Simulation summary

Formula	System	Method	Adsorbate net charge from Bader analysis [e]	ΔΦ [eV]
Si(OEt)4 adsorbed on bare Ru(0001)	molecular adsorption, coverage 0.99 nm⁻²	r2SCAN+rVV10	-0.08	-2.38